DFT results

LiTa3B8 (P6/mmm) | r2SCAN | bulk modulus: 200 GPa
Hf3Co4Si4 (Immm) | r2SCAN | bulk modulus: 188 GPa
B1 Sb3 Ti5 (P63/mcm) | r2SCAN | bulk modulus: 126 GPa
Pd7AuAs2 (I4/mmm) | r2SCAN | bulk modulus: 158 GPa
NiV2Te2O10 (P-1) | r2SCAN | bulk modulus: 67 GPa
Ag2 Ca3 Sn3 (Cmcm) | r2SCAN | bulk modulus: 51 GPa
SrPtSn3 (I4mm) | r2SCAN | bulk modulus: 70 GPa
Co1 Pt8 (I4/mmm) | r2SCAN | bulk modulus: 260 GPa
Bi2 Te1 (P-3m1) | LDA | bulk modulus: 45 GPa
Cu1 Dy1 Eu1 S3 (Pnma) | r2SCAN+rVV10 | bulk modulus: 65 GPa
Ag2 Mg1 S4 Sn1 (P-42m) | r2SCAN+rVV10 | bulk modulus: 60 GPa
SrRhAl4 (Pmma) | r2SCAN+rVV10 | bulk modulus: 69 GPa